Simulation summary

Compound & Space group & Method & Result \\
\hline
ordered Sr$_{0.5}$Ca$_{0.5}$SiP$_{2}$ & No. 82 & r2SCAN & EFG V$_{zz}$ (Sr) 5.46 ×10²¹ V/m²; asymmetry parameter of the electric field gradient at Sr 0.00; Sr NQCC (absolute value) 40.3 MHz; frequency of the uppermost Sr NQR line 6.71 MHz; EFG V$_{zz}$ (Ca) 3.48 ×10²¹ V/m²; asymmetry parameter of the electric field gradient at Ca 0.00 \\
Bi2 Cl1 O4 Tb1 & No. 123 & r2SCAN & EFG V$_{zz}$ (Bi) -25.2 ×10²¹ V/m²; asymmetry parameter of the electric field gradient at Bi 0.00; Bi NQCC (absolute value) 257 MHz; frequency of the uppermost Bi NQR line 42.8 MHz; EFG V$_{zz}$ (O) 6.68 ×10²¹ V/m²; asymmetry parameter of the electric field gradient at O 0.94 \\
Ac1 B2 La1 O6 & No. 15 & r2SCAN & EFG V$_{zz}$ (B) 2.67 ×10²¹ V/m²; asymmetry parameter of the electric field gradient at B 0.07; B NQCC (absolute value) 2.62 MHz; frequency of the uppermost B NQR line 1.31 MHz \\
Y2Cu2Ga & Immm & r2SCAN & EFG V$_{zz}$ (Ga) 2.12 ×10²¹ V/m²; asymmetry parameter of the electric field gradient at Ga 0.25; Ga NQCC (absolute value) 8.75 MHz; frequency of the uppermost Ga NQR line 4.42 MHz \\
As12 Ca1 Ir4 & No. 204 & r2SCAN & EFG V$_{zz}$ (Ca) 0.00 ×10²¹ V/m²; EFG V$_{zz}$ (As) -11.0 ×10²¹ V/m²; asymmetry parameter of the electric field gradient at As 0.45; As NQCC (absolute value) 82.8 MHz; frequency of the uppermost As NQR line 42.7 MHz \\
Br2 Hg1 O2 Ra2 & No. 12 & r2SCAN+rVV10 & EFG V$_{zz}$ (Ra) 21.4 ×10²¹ V/m²; asymmetry parameter of the electric field gradient at Ra 0.35; EFG V$_{zz}$ (O) 13.0 ×10²¹ V/m²; asymmetry parameter of the electric field gradient at O 0.00; O NQCC (absolute value) 8.06 MHz; frequency of the uppermost O NQR line 2.42 MHz \\
Hf4 Mg1 Zr5 & No. 123 & r2SCAN & EFG V$_{zz}$ (Mg) -1.06 ×10²¹ V/m²; asymmetry parameter of the electric field gradient at Mg 0.00; Mg NQCC (absolute value) 5.12 MHz; frequency of the uppermost Mg NQR line 1.54 MHz \\
Cl5 K1 Sn1 Sr1 & No. 15 & r2SCAN+rVV10 & EFG V$_{zz}$ (K) 1.38 ×10²¹ V/m²; asymmetry parameter of the electric field gradient at K 0.19; K NQCC (absolute value) 2.01 MHz; frequency of the uppermost K NQR line 1.01 MHz; EFG V$_{zz}$ (Sr) -5.10 ×10²¹ V/m²; asymmetry parameter of the electric field gradient at Sr 0.85 \\
Nb6 Ta1 Ti8 & No. 148 & r2SCAN & EFG V$_{zz}$ (Ta) -9.18 ×10²¹ V/m²; asymmetry parameter of the electric field gradient at Ta 0.00; Ta NQCC (absolute value) 704 MHz; frequency of the uppermost Ta NQR line 151 MHz; EFG V$_{zz}$ (Nb) 6.30 ×10²¹ V/m²; asymmetry parameter of the electric field gradient at Nb 0.45 \\
Ra1 Te2 & No. 15 & r2SCAN+rVV10 & EFG V$_{zz}$ (Ra) -5.19 ×10²¹ V/m²; asymmetry parameter of the electric field gradient at Ra 0.52; EFG V$_{zz}$ (Te) 78.7 ×10²¹ V/m²; asymmetry parameter of the electric field gradient at Te 0.13 \\
stannum indium sulfide & No. 160 & r2SCAN & EFG V$_{zz}$ (Sn) 4.03 ×10²¹ V/m²; asymmetry parameter of the electric field gradient at Sn 0.00 \\
O7 Si2 Ti2 & No. 12 & r2SCAN+U & EFG V$_{zz}$ (Ti) 6.64 ×10²¹ V/m²; asymmetry parameter of the electric field gradient at Ti 0.55; Ti NQCC (absolute value) 39.7 MHz; frequency of the uppermost Ti NQR line 8.23 MHz; EFG V$_{zz}$ (Si) 1.96 ×10²¹ V/m²; asymmetry parameter of the electric field gradient at Si 0.63 \\